Compound  Symmetry  Case  Functional  Remark  Work function [eV]
LaIrSb  P-62m  (10-10) surface, 19.4 Å film  r2SCAN  -  2.84
LaRhIn2  Cmcm  (001) surface, 15.8 Å film  optB88-vdW  -  4.10
Ti2GaN  -  (11-20) film, about 9 Å thick (on the ordered crystal's own axes), with Zr for the outermost Ti  HSEsol  doubtful: this k-mesh is coarse for a metal  3.26
monoclinic Mo8W2Nb(001) surface  C2/m  t_film = 11.9 Å  HSE06  -  3.97
arsenopyrite-type FeAsSe(010) surface  -  t_film = 8.7 Å  r2SCAN+rVV10  -  4.76
tetragonal Al5Pd4Co(110) surface  P4/mmm  t_film = 4.2 Å  r2SCAN  doubtful  4.84
monoclinic CrTa2S5Se  Cm  sheet, 1 ML  PBEsol  doubtful  5.88
Ru5Pt2  Immm  (010) surface, 5.7 Å film  HSE06  -  5.03
tetragonal Zn4Pt2La(001) surface  P42/mnm  t_film = 10.5 Å  HSE06  -  3.90
rhombohedral Sn4Ti7(10-11) surface  R-3m  t_film = 9.5 Å  PBEsol  -  3.84
tetragonal Al5Ni2CoRu2(110) surface  P4mm  t_film = 8.3 Å  HSEsol  -  4.98
orthorhombic AlGa5Mn6(010) surface  Cmmm  t_film = 11.4 Å  PBEsol  -  4.55
tetragonal RhRuCaC2(100) surface  I-4m2  t_film = 11.1 Å  PBEsol  -  4.84
cubic In2Rh(111) surface  Fm-3m  t_film = 3.6 Å  LDA  -  4.49
hexagonal In3PdCa3Ge2(10-10) surface  P-62m  t_film = 6.3 Å  PBEsol  -  3.55
trigonal MoNbN(11-20) surface  P3m1  t_film = 7.7 Å  MS0  -  3.67